Task: estimate the LDA result for TaNbRe2 (space group C2/m).
Answer: density of states within about 0.4 eV of the Fermi level 0.591 states/eV per atom

Q: What does PBE give for TiS (space group Cmcm) (remark: doubtful: the average over energy may be far from the value at the Fermi level itself, and can even change the other way)?
A: The density of states within about 0.4 eV of the Fermi level is 0.566 states/eV per atom.

Q: What does WC give for PtIr (space group No. 164) (2 + 2 superlattice)?
A: The density of states within about 0.4 eV of the Fermi level is 1.352 states/eV per atom.

Q: What does PBE give for Pb (space group Fm-3m) (remark: doubtful)?
A: The density of states within about 0.4 eV of the Fermi level is 0.504 states/eV per atom.

Task: estimate the PBE result for AgCuTa2S4 (space group No. 156) (1 + 1 superlattice).
Answer: density of states within about 0.4 eV of the Fermi level 0.131 states/eV per atom

Q: What does SCAN give for NiCoGeSi (space group No. 6) (2 + 2 superlattice)?
A: The density of states within about 0.4 eV of the Fermi level is 0.417 states/eV per atom.

Q: What does r2SCAN give for TiHfCN (space group No. 156)?
A: The density of states within about 0.4 eV of the Fermi level is 0.334 states/eV per atom.

Task: estimate the r2SCAN+rVV10 result for AuInB2C2 (space group No. 164) (remark: doubtful: it relaxed to a cell whose proportions differ from the given one's by over 8%).
Answer: density of states within about 0.4 eV of the Fermi level 0.216 states/eV per atom

Task: estimate the PW91 result for CoPdNi2 (space group P2/m).
Answer: density of states within about 0.4 eV of the Fermi level 1.319 states/eV per atom, spin polarisation near the Fermi level -69.70 % and largest spin moment on one atom 1.811 μB

Q: What does r2SCAN give for CoTiSi (space group No. 62)?
A: The density of states within about 0.4 eV of the Fermi level is 0.714 states/eV per atom.

Q: What does r2SCAN give for Hf2NbNiSi4 (space group Pm)?
A: The density of states within about 0.4 eV of the Fermi level is 0.414 states/eV per atom.

Task: estimate the LDA result for SnPbZrRuO6 (space group R3m) (1 + 1 superlattice).
Answer: density of states within about 0.4 eV of the Fermi level 0.380 states/eV per atom, spin polarisation near the Fermi level -44.11 % and largest spin moment on one atom 1.281 μB